Computed values

* Li14Mn2O9 [P-3], +1% biaxial strain in the (0001) plane: HISS calculated energy band gap 4.87 eV
* GaHf2Mn3 [R-3m], P = 5 GPa: r²SCAN cell volume per atom 13.9 Å3/atom